First-principles data

formula & space group & functional & result \\
\hline
Ge1 Mg1 Sr1 & Pnma & TASK & calculated energy difference ΔEg between the smallest direct and fundamental band gaps in TASK 0.00 eV \\
InI2 & Pnna & r2SCANh & net magnetic moment μ 0.00 μB/atom \\